Computed values

crystal & symmetry & functional & average distance d_avg from Sc to the 12 nearest atoms [Å] \\
\hline
YSc3Ge8 & C222 & r2SCAN meta-GGA & 3.137 \\